DFT results

crystal; space group; method; result
Ca3IrO6; P21/c; r²SCAN; formation enthalpy -2.36 eV per atom
Cu2NiO4; I41/a; r2SCAN+U; "convex hull distance ΔE_hull 76 meV atom⁻¹; density ρ 6.16 g cm⁻³"